Simulation summary

Calculations on TiWPtAl5 in Pmm2 with PET-OMat-S (machine-learned potential) yield a G_VRH of 81.34 GPa, a VRH-averaged elastic modulus E of 203.7 GPa, a VRH Poisson's ratio of 0.252, a longitudinal wave velocity of the polycrystalline aggregate of 5.693 km/s, a polycrystalline shear wave velocity of 3.278 km/s and a Debye temperature from elastic constants of 435.6 K.